Computed values

non-crystalline InGaZnO4, O atom (neighbours Ga at 1.87 Å (which has 4 O), Zn at 1.96 Å (4 O), Zn at 2.14 Å (4 O), Ga at 2.24 Å (5 O)), defect-free, quenched sample 6, 1 eV broadening, energy scale calibrated to ZnO's measured peak by r2SCAN with half a core hole (remark: such values missed their lab check; a learned potential made the glass) -> onset of the O K-edge absorption (where the cross-section reaches 0.25 Mb) 532.50 eV, centroid of the O K-edge absorption (over 528 to 548 eV) 538.60 eV, peak energy of the O K-edge absorption (1st of 3 peaks) 534.9 eV, peak energy of the O K-edge absorption (2nd of 3 peaks) 539.2 eV, peak energy of the O K-edge absorption (3rd of 3 peaks) 544.0 eV